According to HSE06, BeCa3N2O (space group P4/mmm) (remark: without LO-TO splitting) has a highest Γ-point phonon frequency of 1262 cm⁻¹.
At the PBEsol level, AgPt4Mg (space group F-43m) shows a longitudinal wave speed cL in a polycrystal of 4.327 km/s, a speed of sound (shear waves, polycrystal) of 2.175 km/s and a θD^el of 283.3 K.